Q: What does r²SCAN+rVV10 give for the band of the C-H stretch of CH3 bonded to N (one mode per cell) at the reacting site after the step B-O-H* + Hf(NMe2)4 → B-O-Hf(NMe2)3* + HNMe2 (earlier: BCl3 binds at O-H and loses Cl as HCl, then H2O replaces the grafted group's Cl with OH, releasing HCl (twice)) on α-cristobalite SiO2(101) with 4.9 single silanols per nm² (1.6 nm² cell) (remark: such values missed their lab check in r2SCAN+rVV10; the product may have lower forms)?
A: The harmonic vibrational frequency is 3012 cm^-1, the anharmonicity-corrected wavenumber (Morse model) is 2885 cm^-1 and the harmonic wavenumber after deuteration (H → D) is 2226 cm^-1.

Task: estimate the r²SCAN+rVV10 result for the band of the skeletal bend at N bonded to two C and Hf (mixed with the skeletal bend at Hf bonded to five N; 3 modes per cell) at the reacting site after the step N-H* + Hf(NEtMe)4 → N-Hf(NEtMe)3* + HNEtMe on dimerized Si(100)-(2×1) slab with one Si–NH<sub>2</sub> and one Si–H bond per dimer (all Si–NH<sub>2</sub> on the same side of the row) (1.2 nm² cell) (remark: the product may have lower forms).
Answer: intensity-weighted centroid of the harmonic frequencies 427 cm^-1 and harmonic wavenumber after deuteration (H → D) 382 cm^-1

Q: What does PBEsol at r²SCAN's lattice give for Na on Ca's site next to interstitial F in CaF2 [Fm-3m] (charge 0, Cs symmetry, local vibrational mode: the highest of 3, an asymmetric F-F-F stretch) (remark: the structure may be metastable in r2SCAN; the structure changed as it relaxed)?
A: The harmonic mode frequency ω (72-site supercell, Brillouin zone sampled at one point) is 604 cm^-1.

Task: estimate the r²SCAN+rVV10 result for a loss peak (mostly the O-H stretch of hydrogen-bonded OH bonded to two Zn) in the infrared difference spectrum (after less before, reacting groups only, field normal to the surface, 20 cm-1 line width) of the step O-AlCl2* + H2O → O-AlCl(OH)* + HCl (earlier: AlCl3 monomer binds at O-H and loses Cl as HCl) on amorphous InGaZnO<sub>4</sub> surface carrying 6.9 × 10¹⁴ OH/cm² (1.2 nm² cell) (remark: such values missed their lab check in r2SCAN+rVV10; one small patch, and a learned potential made the glass; noisy force constants; the product may have lower forms).
Answer: harmonic vibrational frequency 3651 cm^-1

Task: estimate the rev-vdW-DF2 result for the band of the torsion of OH bonded to Hf (mixed with the motion of the slab's own bonds; one mode per cell) at the reacting site before the step O-H* + MoOCl4 → O-MoOCl3* + HCl on hydroxylated monoclinic HfO2(-111), with 2.3 terminal OH and 2.3 bridging OH per nm² (1.3 nm² cell) (remark: such values missed their lab check in r2SCAN+rVV10; other bonds also changed, which the equation doesn't show; less sure, as it couples to atoms that were held).
Answer: harmonic vibrational frequency 544 cm^-1

Task: estimate the r²SCAN+rVV10 result for the band of the Si-O stretch of O bonded to Hf and Si (one mode per cell) at the reacting site after the step O-H* + Hf(NMe2)4 → O-Hf(NMe2)3* + HNMe2 on 4H-SiC(0001) slab with one OH adsorbed on every first-layer Si atom (1.0 nm² cell) (remark: an idealized termination; the product may have lower forms).
Answer: harmonic vibrational frequency 998 cm^-1 and harmonic wavenumber after deuteration (H → D) 1001 cm^-1

Task: estimate the GGA-PBEsol result for the band of the antisymmetric Ru-C stretch of CH bonded to two C and two Ru (mixed with the antisymmetric Ru-C stretch of CH bonded to two C and Ru; one mode per cell) at the reacting site after the step RuCp2 → C10H9Ru* + H* (RuCp2 dissociates at a C-H bond of a ring) on uncovered (0001) face of ruthenium (1.0 nm² cell) (remark: such values missed their lab check in r2SCAN+rVV10; the product may have lower forms).
Answer: harmonic vibrational frequency 457 cm^-1

Task: estimate the RPBE at r²SCAN's lattice result for Ga on Zr's site next to Si on Zr's site in monoclinic ZrO2 [P21/c] (charge -1, C1 symmetry, local vibrational mode: the 3rd highest of 3) (remark: its lab check passed, but had no case like this; may lie within the host's longitudinal optical band).
Answer: harmonic frequency 820 cm^-1

Q: What does PBEsol at r²SCAN's lattice give for Ga on Zn's site next to N on O's site in wurtzite ZnO [P63mc] (charge 0, Cs symmetry, local vibrational mode: the highest of 4, mainly a stretch of Ga-N) (remark: its lab check passed, but had no case like this)?
A: The harmonic frequency is 709 cm^-1.

Q: What does r²SCAN+rVV10 give for the band of the wag of NH2 bonded to Hf and Si (mixed with the symmetric N-C stretch of CH3 bonded to N; one mode per cell) at the reacting site after the step N-H* + Hf(NMe2)4 → N-Hf(NMe2)3* + HNMe2 on β-Si<sub>3</sub>N<sub>4</sub>(10-10) with 4.5 NH<sub>2</sub>/nm² and 4.5 NH/nm² (1.3 nm² cell) (remark: such values missed their lab check in r2SCAN+rVV10; the product may have lower forms)?
A: The harmonic vibrational frequency is 982 cm^-1.

Task: estimate the rev-vdW-DF2 result for the band of the Ga-N stretch of NH bonded to Ga and Hf (mixed with the Ga-N stretch of NH2 bonded to Ga and Hf; one mode per cell) at the reacting site after the step N-H* + HfCl4 → N-HfCl3* + HCl on GaN(10-10), with one NH2 on each top Ga and one H on each top N (1.0 nm² cell) (remark: the product may have lower forms).
Answer: harmonic vibrational frequency 486 cm^-1

Q: What does GGA-PBEsol give for the band of the C-O stretch of O bonded to C and two Mo (the 3rd highest in wavenumber of 3 such; one mode per cell) at the reacting site after the step Ru(dmbd)(CO)3 → Ru(dmbd)(CO)2* + CO* (dmbd = 2,3-dimethylbutadiene) on bare Mo(110) (1.1 nm² cell) (remark: such values missed their lab check in r2SCAN+rVV10; the product may have lower forms)?
A: The harmonic vibrational frequency is 1097 cm^-1.

Task: estimate the rev-vdW-DF2 result for the band of the bend of OH bonded to two Al and Hf (mixed with the bend of OH bonded to two Al; the lower in wavenumber of 2 such; 2 modes per cell) at the reacting site before the step O-H* + (O)2HfCl2* → (O)3HfCl* + HCl (earlier: HfCl4 binds at O-H and loses Cl as HCl, then the grafted group loses Cl as HCl to another O-H) on surface-hydroxylated α-Al<sub>2</sub>O<sub>3</sub>(0001) with bridge-bonded OH at an areal density of 15.3 nm⁻² (1.4 nm² cell) (remark: such values missed their lab check in r2SCAN+rVV10).
Answer: intensity-weighted centroid of the harmonic frequencies 746 cm^-1

Task: estimate the r²SCAN+rVV10 result for the band of the Al-N stretch of NH2 bonded to Al (one mode per cell) at the reacting site after the step N-H* + SiMe3(NMe2) → N-SiMe3* + HNMe2 on AlN(10-10) surface with each top-layer Al capped by one NH<sub>2</sub> and each top-layer N by one H (0.9 nm² cell) (remark: the product may have lower forms).
Answer: harmonic vibrational frequency 732 cm^-1 and harmonic wavenumber after deuteration (H → D) 704 cm^-1

Q: What does r²SCAN+rVV10 give for the band of the Mo-Cl stretch of Cl bonded to Mo (one mode per cell) at the reacting site before the step MoO2Cl* → MoO2* + Cl* (earlier: MoO2Cl2 dissociates at its bond to Cl) on p(2×2) asymmetric-dimer phase of bare Ge(100) (1.3 nm² cell)?
A: The harmonic vibrational frequency is 408 cm^-1.